First-principles data

Compound  Space group  System  Method  Remark  Result  experimental value
ordered Mg<sub>0.25</sub>Cd<sub>0.75</sub>Te  P-43m  -  evGW0 from r2SCAN  -  minimum direct band gap (evGW0) 2.42 eV  -
AgCd<sub>2</sub>GaSe<sub>4</sub>  Cm  -  G0W0 with spin-orbit coupling  -  calculated band-gap energy 0.5 eV  AgCd2GaSe4 (phase not stated): band gap 1.74 eV (77 K, approximate value)
Lu2Mn2Si2C  C2/m  elements: Lu and Mn  r2SCAN meta-GGA  -  formation energy E<sub>f</sub> of the most favorable Lu–Mn swap defect 4.35 eV  -
Zn<sub>2</sub>SiSe<sub>4</sub>  I-42m  -  r2SCAN+rVV10  -  bulk modulus 46 GPa  -
ilmenite-type KSbO<sub>3</sub>(0001) surface  -  -  G0W0@r2SCAN, with the vacuum from r2SCAN  -  IP (G0W0) 5.69 eV; G0W0 electron affinity 0.10 eV  -
Au<sub>2</sub>Al<sub>2</sub>Sn  P-3m1  -  r2SCAN meta-GGA  -  calculated band-gap energy 0.0 eV  -
NaMgAs  P4/nmm  -  r2SCAN+rVV10  -  calculated band-gap energy 1.7 eV  -
La<sub>2</sub>TaN<sub>3</sub>  C2/c  -  r2SCAN meta-GGA  -  elongation of the equilibrium crystal shape 1.02; equilibrium morphology flatness 1.04; area fraction of the dominant facet family in the Wulff shape 19 %; average surface energy of the equilibrium crystal shape 1.158 J m⁻²; E<sub>f</sub> of a 5 nm nanoparticle -1.357 eV/atom; degree of sphericity of the equilibrium crystal habit 0.93  -
SrCaPb(010) surface  Pnma  atoms: as cut, against: Si  band alignment in G0W0 (on r2SCAN's bands)  -  IP (G0W0) 3.87 eV; G0W0 electron affinity 3.15 eV; G0W0 barrier height Φ<sub>e</sub> for electrons coming from the silicon conduction band 1.47 eV; G₀W₀ barrier height Φ<sub>h</sub> for holes coming from the silicon valence band -2.06 eV; lowest carrier injection barrier from silicon in single-shot GW -2.06 eV  -
Ge5Te4S  Imm2  -  r2SCAN+rVV10  -  magnetization M 0.0 μ_B/atom  -
Sr<sub>4</sub>IrO<sub>6</sub>  R-3c  -  r2SCAN meta-GGA  the magnetic order is undecided  largest local moment 0.47 Bohr magnetons; spontaneous magnetization 0.07 T; energy by which FM order is favored over the best competing order 0.0 meV per magnetic atom  -
Cu<sub>4</sub>TiTe<sub>4</sub>(10-11) surface  R3m  -  r2SCAN meta-GGA  -  γ<sub>surf</sub> 0.4 J m⁻²  -
Y<sub>2</sub>Mo<sub>3</sub>Si<sub>4</sub>  P2<sub>1</sub>/c  -  DFT-LDA  -  bulk modulus 176 GPa  -
Ag<sub>6</sub>SiO<sub>4</sub>(SeO<sub>4</sub>)  I4<sub>1</sub>/amd  -  HSE06 hybrid DFT  -  calculated band-gap energy 0.8 eV  -
MoSi  P4/nmm  (001) surface  r2SCAN meta-GGA  -  γ<sub>surf</sub> 2.3 J m⁻²  -
ZnGaAsS  R3m  Li on Zn's site  derived from HSE06 and from a hydrogen-like model (on r2SCAN's band mass)  -  distance from the dopant's acceptor transition level to the nearer of the VBM and CBM 0.04 eV  -